{"compound": "low-density a-InGaZnO4 (ρ = 5.24 g/cm³)", "system": "O atom (neighbours Zn at 1.98 Å (which has 4 O), In at 2.09 Å (4 O), In at 2.10 Å (5 O); 3.52 Å from the defect) at an O vacancy holding one H (charge 0; as H on metal; the missing O was bonded to 1 In, 1 Ga and 1 Zn; nearest metals Zn at 1.9 Å, In at 2.3 Å, Ga at 3.2 Å, In at 3.7 Å and In at 3.8 Å)", "method": "r2SCAN meta-GGA", "remark": "a learned potential made the glass; it may ionize in a larger cell; this form is never the stable one in HSE06", "s-like net spin within the atom's PAW radius [electrons]": 0.009, "spin-up minus spin-down p occupancy of the atom's PAW sphere [electrons]": 0.010}